Formula & System & Theory & Remark & d_min(O–Hf) [Å] & Maximum bond distance r_max(O–Hf) [Å] & r(O_surf–Hf_ads) [Å] \\
\hline
OH-terminated m-HfO2(-111) (terminal OH: 2.3 nm⁻², bridging OH: 2.3 nm⁻²) & surface O atom (bonded to 3 Hf, and to Hf of the adsorbate; 1.3 Å below the adsorbate-free surface's top heavy atom) beside the adsorbed product of the step O-Hf(NEtMe)3* + H2O → O-Hf(NEtMe)2(OH)* + HNEtMe (earlier: Hf(NEtMe)4 binds at O-H and loses NEtMe as HNEtMe), coverage 0.76 × 10¹⁴ cm⁻² & r2SCAN+rVV10 & the product may have lower forms & 2.19 & 2.28 & 2.18 \\